At the DFT-PBE level, cubic ruthenium germanide RuGe (P2_13, No. 198) (on the lattice of RuSi) shows a ⟨dNN⟩ of 2.427 Å and an average nearest-neighbor distance at the 13-coordinate Ge site of 2.725 Å.